{"compound": "Ba2TaSnO6", "space_group": "P4/mmm", "method": "r2SCAN+rVV10", "mean density of states in a window of roughly ±0.2 eV centred on EF [states/eV per atom]": 0.113}
{"compound": "VWB4", "space_group": "Pmmm", "system": "uniaxial strain ε = -1% along [100]", "method": "HSE06", "mean density of states in a window of roughly ±0.2 eV centred on EF [states/eV per atom]": 0.307, "strain-induced change in total energy [meV/atom]": 1.655, "uniaxial stress σ (positive in tension) [GPa]": -6.375}
{"compound": "Ta5WMn4", "space_group": "P4/mmm", "system": "P = 3 GPa", "method": "PBEsol", "mean density of states in a window of roughly ±0.2 eV centred on EF [states/eV per atom]": 0.510}
{"compound": "ZrV2Se6", "space_group": "P-31m", "method": "MS-PBEl", "mean density of states in a window of roughly ±0.2 eV centred on EF [states/eV per atom]": 0.513, "spin polarisation near the Fermi level [%]": 80.28, "highest spin magnetic moment among all atomic sites [μ_B]": 1.374}
{"compound": "Sr2AuAl", "space_group": "R3m", "method": "MS-PBEl", "mean density of states in a window of roughly ±0.2 eV centred on EF [states/eV per atom]": 0.845, "mean Fermi velocity ⟨vF⟩ [10⁵ m/s]": 3.847}
{"compound": "PbCu3Te2Se2", "space_group": "Fmm2", "method": "LDA", "mean density of states in a window of roughly ±0.2 eV centred on EF [states/eV per atom]": 0.511}
{"compound": "ZrTaCr2C4", "space_group": "R-3m", "method": "HLE17", "mean density of states in a window of roughly ±0.2 eV centred on EF [states/eV per atom]": 0.325, "spin polarisation near the Fermi level [%]": 54.39, "highest spin magnetic moment among all atomic sites [μ_B]": 2.698}
{"compound": "TiPt3Li2", "space_group": "Cmmm", "method": "r2SCAN", "mean density of states in a window of roughly ±0.2 eV centred on EF [states/eV per atom]": 0.309}
{"compound": "Cu3Au-type TiIr3", "system": "P = 2 GPa", "method": "MS-B86bl", "mean density of states in a window of roughly ±0.2 eV centred on EF [states/eV per atom]": 0.654, "mean Fermi velocity ⟨vF⟩ [10⁵ m/s]": 4.879}
{"compound": "IrCo5Pt2", "space_group": "Amm2", "method": "r2SCAN+rVV10", "mean density of states in a window of roughly ±0.2 eV centred on EF [states/eV per atom]": 0.523, "spin polarisation near the Fermi level [%]": -34.41, "highest spin magnetic moment among all atomic sites [μ_B]": 2.107}
{"compound": "VPd6In", "space_group": "P4/mmm", "method": "r2SCAN+D3(BJ)", "mean density of states in a window of roughly ±0.2 eV centred on EF [states/eV per atom]": 0.604, "spin polarisation near the Fermi level [%]": 39.04, "highest spin magnetic moment among all atomic sites [μ_B]": 1.459}
{"compound": "Co4CuAg", "space_group": "P4/mmm", "method": "PBEsol+SOC", "mean density of states in a window of roughly ±0.2 eV centred on EF [states/eV per atom]": 0.945, "highest spin magnetic moment among all atomic sites [μ_B]": 1.635, "largest orbital moment magnitude on any atom [μ_B]": 0.073}